First-principles data

r²SCAN gives Ta2SnO6 (C2/c) (+1% uniaxial strain along [010]) an energy relative to the unstrained structure of 0.628 meV/atom and a stress along the uniaxial loading direction (positive for tension) of 1.561 GPa.
r²SCAN predicts that PtRuTaMg (#216) has a cell volume per atom of 15.6 Å3/atom.
GGA-PBEsol predicts that Co4Ti3Mg (#166) has a formation energy from the elements of -0.34 eV atom⁻¹.
HSE predicts that CdSiN2 (#122) ((001) in-plane biaxial strain of -1.2%) has a lattice constant a of 4.737 Å, a c-axis length of 8.311 Å, a calculated density of 6.001 g/cc, an average nearest-neighbor distance of 1.873 Å, a shortest Cd nearest-neighbour distance of 2.262 Å and a distance from cadmium to the furthest atom in its first coordination sphere of 2.262 Å.